Computed values

According to DFT (r2SCAN), a neutral aluminum antisite on the zirconium site (Al(Zr)) in Zr2AlN in R-3m (52-site supercell) has a D(E) averaged from about 0.4 eV below to about 0.4 eV above E_F of 0.372 states/eV per atom.